DFT results

GaAlAs2:Mg (P-4m2, [Mg] = 6.8×10²⁰ cm⁻³, 6.25% of Ga sites), ordered alloy, periodic array of neutral dopants, at the undoped r2SCAN lattice, no spin-orbit coupling
functional: LAK on r²SCAN geometries
remark: not checked against measurements
hole Fermi energy measured down from the top of the valence band: 0.174 eV
conduction band edge energy measured from the Fermi level: 1.989 eV

2H-MoSe2 (space group P63/mmc) with Sb replacing 1% of the Se atoms (3.2×10²⁰ cm⁻³), bulk layered crystal, periodic array of neutral dopants, at the undoped r2SCAN+rVV10 lattice, no spin-orbit coupling
functional: LAK on r²SCAN+rVV10 geometries
remark: not checked against measurements
hole Fermi energy measured down from the top of the valence band: 0.160 eV
conduction band edge energy measured from the Fermi level: 1.190 eV

N-substituted CdTe (F-43m, 6.25% N occupancy on the Te site, 9.0×10²⁰ cm⁻³), periodic array of neutral dopants, at the undoped r2SCAN+rVV10 lattice, no spin-orbit coupling
functional: LAK on r²SCAN geometries
remark: not checked against measurements
hole Fermi energy measured down from the top of the valence band: 0.172 eV
conduction band edge energy measured from the Fermi level: 1.200 eV

F-43m AlSb with [Si_Sb] = 1.1×10²¹ cm⁻³ (6.25% of Sb sites), periodic array of neutral dopants, at the undoped r2SCAN+rVV10 lattice, no spin-orbit coupling
functional: LAK on r²SCAN geometries
remark: not checked against measurements
VBM position above EF in the charged, jellium-compensated undoped cell with the same hole count: 0.280 eV

2H-WS2 (space group P63/mmc) with Sb replacing 2.08% of the S atoms (7.7×10²⁰ cm⁻³), bulk layered crystal, periodic array of neutral dopants, at the undoped r2SCAN+rVV10 lattice, no spin-orbit coupling
functional: r²SCAN on r²SCAN+rVV10 geometries
remark: not checked against measurements
distance of the Fermi level below the top of the valence band when as many holes are added to the undoped host's rigid bands: 0.424 eV
DOS at the Fermi level in the rigid-band approximation (undoped host, same hole density): 3.1e+21 per eV per cm³

Be-substituted InSb (F-43m, 6.25% Be occupancy on the In site, 9.0×10²⁰ cm⁻³), periodic array of neutral dopants, at the undoped r2SCAN+rVV10 lattice, no spin-orbit coupling
functional: r²SCAN
remark: not checked against measurements
hole Fermi energy measured down from the top of the valence band: 0.296 eV
conduction band edge energy measured from the Fermi level: 0.461 eV

heavily thallium-doped Si3Ge (P-4m2) with 12.5% germanium-site substitution (1.5×10²¹ cm⁻³), ordered alloy, periodic array of neutral dopants, at the undoped r2SCAN lattice, no spin-orbit coupling
functional: TASK on r²SCAN geometries
remark: not checked against measurements
distance of the Fermi level below the top of the valence band when as many holes are added to the undoped host's rigid bands: 0.479 eV
DOS at the Fermi level in the rigid-band approximation (undoped host, same hole density): 5.3e+21 per eV per cm³

ZnTe (F-43m) with Na on 1.56% of the Zn sites (2.8×10²⁰ cm⁻³), periodic array of neutral dopants, at the undoped r2SCAN+rVV10 lattice, no spin-orbit coupling
functional: r²SCAN
remark: not checked against measurements
distance of the Fermi level below the top of the valence band when as many holes are added to the undoped host's rigid bands: 0.102 eV
DOS at the Fermi level in the rigid-band approximation (undoped host, same hole density): 4.2e+21 per eV per cm³

Ge-substituted GaP (F-43m, 3.12% Ge occupancy on the P site, 7.7×10²⁰ cm⁻³), periodic array of neutral dopants, at the undoped r2SCAN lattice, no spin-orbit coupling
functional: LAK on r²SCAN geometries
remark: not checked against measurements
hole Fermi energy measured down from the top of the valence band: 0.174 eV
conduction band edge energy measured from the Fermi level: 2.245 eV

hexagonal SiC (4H, P6₃mc) with 1.3×10²¹ Be atoms/cm³ occupying 2.78% of the Si positions, periodic array of neutral dopants, site beside 4 C (hexagonal), at the undoped r2SCAN lattice, site symmetry 3m, no spin-orbit coupling
functional: r²SCAN
remark: not checked against measurements; another form is close in energy, and other methods may prefer it
VBM position above EF in the charged, jellium-compensated undoped cell with the same hole count: 0.307 eV

AlP (F-43m) with C on 6.25% of the P sites (1.5×10²¹ cm⁻³), periodic array of neutral dopants, at the undoped r2SCAN lattice, no spin-orbit coupling
functional: LAK on r²SCAN geometries
remark: not checked against measurements
distance of the Fermi level below the top of the valence band when as many holes are added to the undoped host's rigid bands: 0.206 eV
DOS at the Fermi level in the rigid-band approximation (undoped host, same hole density): 1.1e+22 per eV per cm³

Ge (Fd-3m) with V on 3.12% of the Ge sites (1.4×10²¹ cm⁻³), periodic array of neutral dopants, at the undoped r2SCAN lattice, no spin-orbit coupling, conduction band edge taken at L
functional: HSE06 on r²SCAN geometries
remark: not checked against measurements
VBM position above EF in the charged, jellium-compensated undoped cell with the same hole count: 0.492 eV

InAlP2 (P-4m2) with Mg on 12.5% of the Al sites (1.4×10²¹ cm⁻³), ordered alloy, periodic array of neutral dopants, at the undoped r2SCAN lattice, no spin-orbit coupling
functional: LAK on r²SCAN geometries
remark: not checked against measurements
hole Fermi energy measured down from the top of the valence band: 0.240 eV
conduction band edge energy measured from the Fermi level: 2.578 eV

2H-MoS2 (P63/mmc) with Nb on 3.12% of the Mo sites (5.8×10²⁰ cm⁻³), bulk layered crystal, periodic array of neutral dopants, at the undoped r2SCAN+rVV10 lattice, no spin-orbit coupling
functional: r²SCAN on r²SCAN+rVV10 geometries
remark: not checked against measurements
hole Fermi energy measured down from the top of the valence band: 0.296 eV
conduction band edge energy measured from the Fermi level: 1.293 eV

2H-MoSe2 (space group P63/mmc) with Zr replacing 4.17% of the Mo atoms (6.7×10²⁰ cm⁻³), bulk layered crystal, periodic array of neutral dopants, at the undoped r2SCAN+rVV10 lattice, no spin-orbit coupling
functional: r²SCAN on r²SCAN+rVV10 geometries
remark: not checked against measurements
distance of the Fermi level below the top of the valence band when as many holes are added to the undoped host's rigid bands: 0.402 eV
DOS at the Fermi level in the rigid-band approximation (undoped host, same hole density): 8.7e+21 per eV per cm³

Si3Ge:B (P-4m2, [B] = 3.8×10²⁰ cm⁻³, 1.04% of Si sites), ordered alloy, periodic array of neutral dopants, site beside 4 Si, at the undoped r2SCAN lattice, site symmetry -42m, no spin-orbit coupling
functional: HSE06 on r²SCAN geometries
remark: not checked against measurements; another form is close in energy, and other methods may prefer it
hole Fermi energy measured down from the top of the valence band: 0.185 eV
conduction band edge energy measured from the Fermi level: 1.040 eV